formula  case  theory  remark  result
Ge(100)-(2×1), with one H on each dimer atom  reaction Ge-H* + AlCl3 → Ge-Cl* + AlHCl2 (ligand's swap with surface hydrogen), 1.28 nm² cell  RPBE//r2SCAN+rVV10  not checked against measurements  activation energy with respect to the adsorbed reactant 0.69 eV; apparent barrier referenced to separated reactants 0.73 eV; reverse barrier from the adsorbed products 0.14 eV; overall kinetic barrier for reaction and desorption (largest cumulative climb between any state and a later one) 0.73 eV
SiO2(101) surface in the α-cristobalite phase with a silanol number of 4.9 OH/nm² (single silanols)  etch step (*O)3SiF + HF(g) + H2O(g) → (*O)2SiF2 + *OH + H2O(g) (HF breaking the Si-O back bond, with H2O as the proton's relay; biaxially strained by -4%), cell area 1.50 nm²  HSE06-D3(BJ)//r2SCAN+rVV10 with a ωB97M-V cluster correction  r2SCAN+rVV10 missed its lab check on barriers  reaction barrier measured from the adsorbed initial state 1.47 eV; ΔE‡ measured from the separated reactants 0.32 eV; reverse barrier from the adsorbed products 0.42 eV
pristine (10-10) facet of β-phase Si3N4  etch step COF2(g) → COF (on 1 N) + F (on 1 Si) (COF2 breaking its C-F bond), cell area 1.32 nm²  r2SCAN+rVV10  not checked against measurements; a higher saddle may lie on the way; a lower path may exist  reaction barrier measured from the adsorbed initial state 0.75 eV; ΔE‡ measured from the separated reactants -0.26 eV; activation energy of the reverse reaction 1.78 eV
Si0.5Ge0.5(100)-(2×1), with one H on each dimer atom  reaction Si-H* + MgCp2 → Si-Mg(C5H5)* + CpH (ligand exchange on a hydrogen-ended surface), 1.22 nm² cell  ωB97M-V//r2SCAN+rVV10  not checked against measurements; one random arrangement of the alloy  activation energy with respect to the adsorbed reactant 1.62 eV; apparent barrier referenced to separated reactants 1.02 eV; reverse barrier from the adsorbed products 0.84 eV; overall kinetic barrier for reaction and desorption (largest cumulative climb between any state and a later one) 1.62 eV